DFT results

Calculations on the reaction HfI4 → HfI3* + I* (opening one of the surface's Si-Si bonds) on H/Si(100)-(2×1) at one H per dimer atom (supercell area of 1.18 nm²) with r²SCAN+rVV10 (remark: this method missed its lab check on barriers; a lower path may exist) yield an activation energy from the adsorbed state of 2.36 eV and a transition-state level, with the zero of energy at the separated reactants of 1.91 eV.
With rev-vdW-DF2//r²SCAN+rVV10, we obtain for the reaction Ru(CO)3(tmm·H)* + H2 → Ru(CO)2(tmm·H)(H2)* + CO on methylated amorphous SiO2 (a model of SiOCH), with 2.8 Si-CH3 and 1.4 OH per nm², carrying the product of O-H* + Ru(tmm)(CO)3 → O-Ru(CO)3(tmm·H)* (supercell area of 1.45 nm²) (remark: not checked against measurements; a lower path may exist; one patch of a glass that a learned potential made; the precursor's own reaction is doubtful; the slab may have a lower form) an activation energy from the adsorbed state of 1.62 eV and a transition-state level, with the zero of energy at the separated reactants of 1.56 eV.
Calculations on the reaction N-H* + hexyne → N-(hexyne·H)* (hexyne = 3-hexyne) on amorphous Si3N4 with 4.3 NH2 and 4.3 NH per nm² (1.16 nm² cell) with HSE06-D3(BJ)//r²SCAN+rVV10 (remark: r2SCAN+rVV10 missed its lab check on barriers; its edge-sharing tetrahedra may be unusually reactive; one patch of a glass that a learned potential made; the slab has a lower form) yield an activation energy from the adsorbed state of 1.98 eV and a transition-state level, with the zero of energy at the separated reactants of 1.15 eV.
With ωB97M-V//r²SCAN+rVV10, we obtain for the etch step (*Ge)(*Si)SiF2 + HF(g) → (*Si)SiF3 + *GeH (HF breaking the Si-Ge back bond; once the site has reacted with 1 HF) on 2×1-reconstructed Si0.5Ge0.5(100) surface, one H per dimer atom (Si centre initially coordinated by F at 1.60 and 1.60 Å, Si at 2.35 Å and Ge at 2.38 Å, 1.22 nm² supercell) (remark: r2SCAN+rVV10 missed its lab check on barriers; one random arrangement of the alloy) an activation barrier relative to the adsorbed state of 1.59 eV, a relative energy of the transition state, with the separated reactants as zero of 1.42 eV, a reverse reaction barrier of 2.55 eV and a highest overall barrier between any state and a later state on the energy profile of 1.59 eV.
Calculations on the reaction Al(CH3)3(g) → Al(CH3)2* + CH3* (dissociative adsorption; Al(CH3)2 goes to the P atom and CH3 to the Ga atom) at two bonded surface atoms (bare Ga and bare P) on clean GaP(110) (1.25 nm² cell) with HSE06-D3(BJ)//r²SCAN+rVV10 (remark: r2SCAN+rVV10 missed its lab check on barriers) yield an energy barrier relative to the adsorbed reactants of 0.06 eV, an energy of the activated complex with the isolated reactants taken as zero of -1.42 eV, an Ea,rev of 0.31 eV and an overall barrier height, max(Ej − Ei) over all states i and later states j of 0.06 eV.